According to optB86b-vdW, a bilayer of H-MoSTe (S-Mo-Te from the bottom) in AbA AcA stacking (anion positions in capital letters, lowest atomic plane first) (remark: not checked against measurements; rough, as the gap is nearly or fully closed; sensitive to the choice of valence shells) has an energy relative to AbA BaB stacking of 81.21 meV per unit cell and an interlayer separation measured between the facing planes of atoms of 3.802 Å.
According to DFT-HSE06, H in an interstitial position (H(i)) in paraguanajuatite (bismuth triselenide) (remark: a lower state may be missing; this method missed its lab check) has a maximum stable charge state, q_max of 1 e and a lowest thermodynamically stable charge state of 0.00 e.
At the DFT-r2SCAN level, an O atom (bonded to 1 In and 2 Ga; 3.20 Å from the defect) at an O vacancy holding one H (charge +1; as H on metal; the missing O was bonded to 1 In and 2 Ga; nearest metals Ga at 1.6 Å, Ga at 2.0 Å, In at 2.5 Å, Ga at 3.3 Å and Ga at 3.6 Å) in a-InGaO (In:Ga = 1:5) (remark: such values missed their lab check; a learned potential made the glass) shows an oxygen-17 quadrupolar coupling C_Q of 4.27 MHz and an electric field gradient asymmetry parameter of 0.85.
At the DFT-HSE06 level, a N dopant on an O site adjacent to a Sr dopant on a Zr site (N(O)–Sr(Zr)) in baddeleyite (zirconium oxide) (charge +2, spin 1/2, on the O site with 3 Zr at a mean 2.09 Å, about C1 symmetry, nucleus: O with 1 N at 1.36 Å and 3 Zr at 2.26 to 2.42 Å, 1.36 Å from the atom with the most spin) shows a p-projected spin magnetization within the atom's PAW sphere of 0.084 electrons.